{"formula": "amorphous In-Ga-O with In:Ga = 1:2", "case": "Ga atom (bonded to 4 O; to 5 O without the defect; 2.11 Å from the defect) at an O vacancy (charge 0; the missing O was bonded to 3 Ga; nearest metals Ga at 1.6 Å, Ga at 2.0 Å, Ga at 2.1 Å, In at 3.3 Å and Ga at 3.4 Å)", "xc": "r2SCAN", "remark": "not checked against measurements; a learned potential made the glass; includes a lasting rearrangement of the glass; with the core hole its sign may differ", "initial-state gallium 1s core-electron binding energy minus its mean value in the film without defects [eV]": 0.28, "change in the atom's initial-state Ga 1s binding energy on introducing the defect [eV]": 0.41}
{"formula": "a-InGaZnO (In:Ga:Zn = 3:2:1)", "case": "Ga atom (neighbours O at 1.80, 1.81, 1.82 and 1.84 Å; nearest metal Zn at 3.01 Å; 3.75 Å from the defect) at an O vacancy (charge +2; the missing O was bonded to 1 In and 2 Ga; nearest metals In at 2.2 Å, Ga at 2.4 Å, Ga at 3.2 Å, In at 3.7 Å and Ga at 3.8 Å)", "xc": "r2SCAN", "remark": "not checked against measurements; a learned potential made the glass; without the cell's charged background, about 0.2 eV higher per unit of positive charge; with the core hole its sign may differ", "initial-state gallium 1s core-electron binding energy minus its mean value in the film without defects [eV]": -0.19, "change in the atom's initial-state Ga 1s binding energy on introducing the defect [eV]": -0.50}
{"formula": "amorphous Ga-Zn oxide (Ga:Zn = 1:1)", "case": "Ga atom (bonded to 4 O; 2.36 Å from the defect) at an O vacancy holding two H (charge +2; as one H on metal and a hydroxyl; the missing O was bonded to 2 Ga and 1 Zn; nearest metals Zn at 1.7 Å, Ga at 1.8 Å, Ga at 3.0 Å, Ga at 3.1 Å and Ga at 3.6 Å)", "xc": "r2SCAN", "remark": "not checked against measurements; a learned potential made the glass; includes a lasting rearrangement of the glass; without the cell's charged background, about 0.2 eV higher per unit of positive charge; with the core hole its sign may differ", "initial-state gallium 1s core-electron binding energy minus its mean value in the film without defects [eV]": 0.00, "change in the atom's initial-state Ga 1s binding energy on introducing the defect [eV]": 0.18}
{"formula": "amorphous In-Ga-O with In:Ga = 1:5", "case": "Ga atom (bonded to 4 O; to 5 O without the defect; 2.18 Å from the defect) at an O vacancy with two H 4.2 and 7.2 Å away (charge +2; as one H on metal and a hydroxyl; the missing O was bonded to 3 Ga; the metals nearest to the vacant site are Ga at 1.9 Å, Ga at 2.2 Å, Ga at 2.3 Å, Ga at 3.0 Å and Ga at 3.0 Å)", "xc": "r2SCAN", "remark": "not checked against measurements; a learned potential made the glass; without the cell's charged background, about 0.2 eV higher per unit of positive charge; with the core hole its sign may differ", "initial-state gallium 1s core-electron binding energy minus its mean value in the film without defects [eV]": 0.28, "change in the atom's initial-state Ga 1s binding energy on introducing the defect [eV]": 0.33}
{"formula": "a-InGaZnO (In:Ga:Zn = 1:4:1)", "case": "Ga atom (bonded to 4 O; 2.87 Å from the defect) at interstitial H (charge -1; as H on metal; nearest metals Ga at 1.6 Å, Zn at 1.8 Å, Ga at 2.8 Å, Ga at 2.9 Å and Ga at 3.0 Å)", "xc": "r2SCAN", "remark": "not checked against measurements; a learned potential made the glass; usually not the lowest form at this charge; without the cell's charged background, about 0.2 eV higher per unit of positive charge; with the core hole its sign may differ", "initial-state gallium 1s core-electron binding energy minus its mean value in the film without defects [eV]": 0.11, "change in the atom's initial-state Ga 1s binding energy on introducing the defect [eV]": -0.34}
{"formula": "a-InGaZnO (In:Ga:Zn = 1:2:1)", "case": "Ga atom (bonded to 4 O; to 5 O without the defect; 3.73 Å from the defect) at interstitial H (charge -1; as a hydroxyl; nearest metals Zn at 2.5 Å, Ga at 2.5 Å, Ga at 2.6 Å, Zn at 2.9 Å and Ga at 3.1 Å)", "xc": "r2SCAN", "remark": "not checked against measurements; a learned potential made the glass; it may ionize in a larger cell; metals trap two of the electrons, and in HSE06 such forms are almost never as stable as charge +1; includes a lasting rearrangement of the glass; without the cell's charged background, about 0.2 eV higher per unit of positive charge; with the core hole its sign may differ", "initial-state gallium 1s core-electron binding energy minus its mean value in the film without defects [eV]": 0.15, "change in the atom's initial-state Ga 1s binding energy on introducing the defect [eV]": -0.12}
{"formula": "a-InGaZnO (In:Ga:Zn = 2:1:3)", "case": "Ga atom (bonded to 3 O; to 4 O without the defect; 1.34 Å from the defect) at an O vacancy with one H 3.6 Å away (charge -1; as H on metal; the missing O was bonded to 1 In, 2 Ga and 1 Zn; the metals nearest to the vacant site are Ga at 1.3 Å, In at 1.7 Å, Zn at 2.7 Å, Ga at 3.1 Å and Zn at 3.3 Å)", "xc": "r2SCAN", "remark": "not checked against measurements; a learned potential made the glass; metals trap two of the electrons, and in HSE06 such forms are almost never as stable as charge +1; without the cell's charged background, about 0.2 eV higher per unit of positive charge; with the core hole its sign may differ", "initial-state gallium 1s core-electron binding energy minus its mean value in the film without defects [eV]": 0.26, "change in the atom's initial-state Ga 1s binding energy on introducing the defect [eV]": 0.11}
{"formula": "amorphous In-Ga oxide (In:Ga = 2:1)", "case": "Ga atom (bonded to 4 O; 3.95 Å from the defect) at an O vacancy (charge +2; the missing O was bonded to 2 In and 2 Ga; nearest metals In at 2.1 Å, Ga at 2.2 Å, In at 2.2 Å, Ga at 2.5 Å and Ga at 3.7 Å)", "xc": "r2SCAN", "remark": "not checked against measurements; a learned potential made the glass; without the cell's charged background, about 0.2 eV higher per unit of positive charge; with the core hole its sign may differ", "initial-state gallium 1s core-electron binding energy minus its mean value in the film without defects [eV]": -0.03, "change in the atom's initial-state Ga 1s binding energy on introducing the defect [eV]": -0.09}
{"formula": "amorphous In-Ga-Zn oxide (In:Ga:Zn = 2:3:1)", "case": "Ga atom (bonded to 4 O; 3.89 Å from the defect) at an O vacancy (charge +2; the missing O was bonded to 1 In, 1 Ga and 1 Zn; nearest metals Zn at 1.7 Å, Ga at 1.9 Å, In at 2.3 Å, Ga at 3.5 Å and Ga at 3.8 Å)", "xc": "r2SCAN", "remark": "not checked against measurements; a learned potential made the glass; without the cell's charged background, about 0.2 eV higher per unit of positive charge; with the core hole its sign may differ", "initial-state gallium 1s core-electron binding energy minus its mean value in the film without defects [eV]": 0.29, "change in the atom's initial-state Ga 1s binding energy on introducing the defect [eV]": 0.03}
{"formula": "amorphous Ga2O3", "case": "Ga atom (bonded to 4 O; to 5 O without the defect; 1.73 Å from the defect) at an O vacancy (charge 0; the missing O was bonded to 3 Ga; nearest metals Ga at 1.6 Å, Ga at 1.7 Å, Ga at 1.8 Å, Ga at 3.2 Å and Ga at 3.4 Å)", "xc": "r2SCAN", "remark": "not checked against measurements; a learned potential made the glass; with the core hole its sign may differ", "initial-state gallium 1s core-electron binding energy minus its mean value in the film without defects [eV]": 0.32, "change in the atom's initial-state Ga 1s binding energy on introducing the defect [eV]": 0.16}
{"formula": "a-InGaZnO (In:Ga:Zn = 1:3:2)", "case": "Ga atom (neighbours O at 1.80, 1.85, 1.85 and 1.91 Å; nearest metal Zn at 2.85 Å; 2.08 Å from the defect) at an O vacancy (charge +2; the missing O was bonded to 3 Ga and 1 Zn; nearest metals Ga at 2.1 Å, Ga at 2.3 Å, Ga at 2.3 Å, Zn at 2.4 Å and Ga at 3.0 Å)", "xc": "r2SCAN", "remark": "not checked against measurements; a learned potential made the glass; without the cell's charged background, about 0.2 eV higher per unit of positive charge; with the core hole its sign may differ", "initial-state gallium 1s core-electron binding energy minus its mean value in the film without defects [eV]": 0.77, "change in the atom's initial-state Ga 1s binding energy on introducing the defect [eV]": 0.70}
{"formula": "amorphous Ga-Zn-O with Ga:Zn = 2:1", "case": "Ga atom (bonded to 4 O; 3.32 Å from the defect) at an O vacancy holding one H (charge +1; as H on metal; the missing O was bonded to 3 Ga; nearest metals Ga at 1.6 Å, Ga at 2.7 Å, Ga at 3.2 Å, Ga at 3.4 Å and Zn at 3.4 Å)", "xc": "r2SCAN", "remark": "not checked against measurements; a learned potential made the glass; without the cell's charged background, about 0.2 eV higher per unit of positive charge; with the core hole its sign may differ", "initial-state gallium 1s core-electron binding energy minus its mean value in the film without defects [eV]": 0.13, "change in the atom's initial-state Ga 1s binding energy on introducing the defect [eV]": 0.03}
{"formula": "amorphous Ga-Zn-O with Ga:Zn = 5:1", "case": "Ga atom (bonded to 4 O; 2.82 Å from the defect) at an O vacancy with one H 2.9 Å away (charge -1; as H on metal; the missing O was bonded to 3 Ga; the metals nearest to the vacant site are Ga at 1.5 Å, Ga at 1.6 Å, Ga at 2.1 Å, Ga at 3.1 Å and Ga at 3.5 Å)", "xc": "r2SCAN", "remark": "not checked against measurements; a learned potential made the glass; metals trap two of the electrons; without the cell's charged background, about 0.2 eV higher per unit of positive charge; with the core hole its sign may differ", "initial-state gallium 1s core-electron binding energy minus its mean value in the film without defects [eV]": 0.20, "change in the atom's initial-state Ga 1s binding energy on introducing the defect [eV]": -0.21}
{"formula": "a-InGaZnO (In:Ga:Zn = 2:1:1)", "case": "Ga atom (bonded to 4 O; 2.71 Å from the defect) at an O vacancy (charge +2; the missing O was bonded to 2 Ga and 1 Zn; nearest metals Ga at 1.8 Å, Zn at 1.9 Å, Ga at 2.7 Å, Ga at 2.7 Å and Ga at 3.4 Å)", "xc": "r2SCAN", "remark": "not checked against measurements; a learned potential made the glass; without the cell's charged background, about 0.2 eV higher per unit of positive charge; with the core hole its sign may differ", "initial-state gallium 1s core-electron binding energy minus its mean value in the film without defects [eV]": 0.01, "change in the atom's initial-state Ga 1s binding energy on introducing the defect [eV]": -0.02}
{"formula": "amorphous In-Ga-O with In:Ga = 3:1", "case": "Ga atom (neighbours O at 1.82, 1.88 and 1.94 Å; H at 1.55 Å; nearest metal In at 2.75 Å; 1.55 Å from the defect) at interstitial H (charge -1; as H on metal; nearest metals Ga at 1.6 Å, In at 2.3 Å, In at 3.0 Å, Ga at 3.4 Å and In at 3.5 Å)", "xc": "r2SCAN", "remark": "not checked against measurements; a learned potential made the glass; usually not the lowest form at this charge; includes a lasting rearrangement of the glass; without the cell's charged background, about 0.2 eV higher per unit of positive charge; with the core hole its sign may differ", "initial-state gallium 1s core-electron binding energy minus its mean value in the film without defects [eV]": -0.04, "change in the atom's initial-state Ga 1s binding energy on introducing the defect [eV]": -0.30}
{"formula": "amorphous phase of InGaZnO4 (3 K/ps quench)", "case": "Ga atom (bonded to 4 O; 3.67 Å from the defect) at an O vacancy (charge +2; the missing O was bonded to 1 In, 1 Ga and 1 Zn; nearest metals In at 2.1 Å, Ga at 2.4 Å, Zn at 2.7 Å, Ga at 3.6 Å and Ga at 3.7 Å)", "xc": "r2SCAN", "remark": "not checked against measurements; a learned potential made the glass; includes a lasting rearrangement of the glass; without the cell's charged background, about 0.2 eV higher per unit of positive charge; with the core hole its sign may differ", "initial-state gallium 1s core-electron binding energy minus its mean value in the film without defects [eV]": 0.19, "change in the atom's initial-state Ga 1s binding energy on introducing the defect [eV]": 0.02}